Calculated properties

compound & symmetry & case & method & remark & result \\
\hline
AlN(0001) with 75% NH$_2$ and 25% NH$_3$ on the top-layer Al sites & - & O atom (bonded to C and Al; accepting 2 H bonds from N) of intact adsorbed AlMe2(OiPr), areal coverage of 1.00 per square nanometer & r2SCAN ΔSCF on r2SCAN+rVV10 geometries & not checked against measurements; the slab has an unscreened polarization field & shift in oxygen 1s binding energy from that of oxygen bonded to carbon and aluminum in dimethylaluminium isopropoxide vapour -1.95 eV; initial-state part of the O 1s shift (relative to O bonded to C and Al in gaseous AlMe2(OiPr)) -0.90 eV; final-state (screening) part of the O 1s shift (relative to O bonded to C and Al in gaseous AlMe2(OiPr)) -1.05 eV \\
InGaZnO$_4$ & No. 10 & Sn$_{\mathrm{Ga}}$–V$_{\mathrm{Ga}}$ complex, Ga and Zn ordered in rows, charge -1, spin 1/2, about C1 symmetry, nucleus: In with 6 O at 2.09 to 2.25 Å, 4.81 Å from the atom with the most spin & HSE06 hybrid DFT & this charge is never the stable one; the isotropic part lacks core polarization & A$_{iso}$(¹¹⁵In) -13.5 MHz; ¹¹⁵In anisotropic HF coupling A$_{aniso}$ (A∥ = A$_{iso}$ + 2A_aniso) 0.43 MHz \\
amorphous Si3N4 with 4.3 NH2 and 4.3 NH per nm² & - & reaction [CH3O3S]* + HfCl4 → Cl* + [CH3O3S]HfCl3 at a full inhibitor layer of methanesulfonic acid (bound by MeSO3H + NH2* → CH3SO3* + NH3; 3.4 per nm²), less one molecule per cell,, 1.16 nm² cell, gas at 10 Pa & transition-state theory on ωB97M-V//r2SCAN+rVV10 & not checked against measurements; its edge-sharing tetrahedra may be unusually reactive; one patch of a glass that a learned potential made; the slab has a lower form; with estimated vibrations & log10 of the rate constant from the adsorbed state in s⁻¹ at 250 °C -5.8 \\
c-Si & - & Pt$_{\mathrm{Si}}$–Na$_{\mathrm{i}}$ complex, spin state with total moment 0 μB for defect charge +1 and 1 μB for defect charge 0 & HISS & the spin is unsure; this method missed its lab check & (+/0) donor level above the valence band 0.65 eV; (+/0) donor level below the conduction band 0.77 eV \\